First-principles data

With HSE, we obtain for the Zr_Al–Zr_Al center in sapphire (aluminum(III) oxide) (charge +1, spin 1/2, about D3 symmetry, nucleus: Al with 6 O at 1.81 to 2.00 Å, 2.93 Å from the atom with the most spin, mean of 6 alike) (remark: the isotropic part lacks core polarization) an a_iso(²⁷Al) of 2.98 MHz and an axial part b of the aluminum-27 hyperfine interaction (A∥ = A_iso + 2b) of 0.40 MHz.
With HSE, we obtain for a Sb_N center in wurtzite aluminium nitride [P63mc, hexagonal] (charge +3, spin 3/2, about C3v symmetry, nucleus: Al with 4 N at 1.85 to 1.91 Å, 4.93 Å from the atom with the most spin, mean of 6 alike) (remark: the ground state is unsure; the isotropic part lacks core polarization) an a_iso(²⁷Al) of 2.01 MHz and an axial part b of the aluminum-27 hyperfine interaction (A∥ = A_iso + 2b) of 0.69 MHz.